Computed values

Crystal	System	Method	Remark	Reaction barrier measured from the adsorbed reactant [eV]	TS energy vs. gas-phase reactant [eV]
the reaction AlH2F* → AlHF* + H* on Mo(110)	-	optB88-vdW//rev-vdW-DF2	the same calculation in rev-vdW-DF2 missed its lab check	0.03	-2.88
reaction Ru(EtCp)(dmpd)* → Ru(EtCp)* + dmpd* on Ru(0001) precovered with 1.3 (EtCp) per nm²	1.59 nm² cell, dmpd: 2,4-dimethylpentadienyl	r²SCAN+rVV10//rev-vdW-DF2	the same calculation in rev-vdW-DF2 missed its lab check on clean surfaces' barriers; only an estimate, as no saddle converged	2.31	0.79